Calculated properties

Calculations on Ti2Pt2AlP (R3m) with DFT-PBE yield a hole effective mass mh* harmonically averaged over directions of 0.944 m_0.
Calculations on LuAgSSe (I4_1md, no. 109) with DFT-PBE yield a hole effective mass mh* harmonically averaged over directions of 0.542 m_0.
Calculations on Ga6NP5 (C222, no. 21) ((001) biaxial strain, ε∥ = +2.4%, ε⊥ = 0) with DFT-PBE yield a hole effective mass mh* harmonically averaged over directions of 0.161 m_0, an elastic strain energy of 12.56 meV/atom and a mean in-plane stress (negative in compression) of 4.215 GPa.
With DFT (r2SCAN), we obtain for RbLiTaNbO6 (R3, no. 146) (constrained to the KLiTaNbO6 lattice) (remark: doubtful) a hole effective mass mh* harmonically averaged over directions of 1.844 m_0.